RPBE predicts that Ag segregated at the Σ3 (112)[11̄0] symmetric tilt grain boundary in fcc Cu (area per solute atom of 0.63 nm²) (remark: the same calculation in r2SCAN missed its lab check) has a lowest segregation energy, referenced to a substitutional site in bulk Cu (negative values favour segregation) of -0.23 eV.